Computed values

- missing O atom near the interface of a GeO2 film on Ge(110), 4.4 Å into the amorphous GeO2 from interface 1, at a site bonded to 2 Ge: DFT-r2SCAN (remark: one site in one model; one charge is only metastable; the same calculation in HSE06 missed its lab check) (+2/+1) charge transition level above the Ge VBM -0.12 eV, (+2/0) charge transition level above the Ge VBM -0.71 eV, (+1/0) charge transition level above the Ge VBM -1.30 eV
- near-interfacial V_Ge center in a SiO2-on-Ge(001) stack, 3.4 Å into the Ge from interface 1, at a site bonded to 4 Ge: TASK (remark: one site in one model; one charge is only metastable; a nearby site is lower; a lower state of another sort isn't counted; not converged with the cell's size; the same calculation in HSE06 missed its lab check) (+1/0) charge transition level above the Ge VBM -0.21 eV, (0/-1) charge transition level above the Ge VBM -0.20 eV
- a Ge vacancy near the interface of HfO2 on Ge(001), 3.2 Å into the Ge from interface 1, the upper (001) face of Ge against HfO2, at a site bonded to 4 Ge: TASK (remark: one site in one model; a metastable level in HSE06; includes a wider rearrangement of the stack; an unsure charge correction; the same calculation in HSE06 missed its lab check) (+1/0) charge transition level above the Ge VBM 0.68 eV
- near-interfacial V_Ge center in an Al2O3-on-Ge(001) stack, 3.3 Å into the Ge from interface 1, the upper (001) face of Ge against Al2O3, at a site bonded to 4 Ge: HISS (remark: one site in one model; not converged with the cell's size; the same calculation in HSE06 missed its lab check) (-2/-3) charge transition level above the Ge VBM 0.89 eV